Simulation summary

crystal & space group & system & functional & remark & result \\
\hline
AuCu2I3 & P3m1 & - & LDA & - & hole mass (harmonic mean over directions) 0.387 m_e \\
VSnS4 & C2/m & - & PBE+D3(BJ) & - & shortest distance from V to its first shell of neighbours 2.363 Å; longest distance from V to its first shell of neighbours 2.400 Å \\
CuAgIn5Sn & P4mm & at 1 GPa & PBEsol & doubtful & density of states within about 0.2 eV of the Fermi level 0.342 states/eV per atom \\
CoNi4Si10 & R-3m & - & PBEsol & - & density of states within about 0.4 eV of the Fermi level 0.230 states/eV per atom \\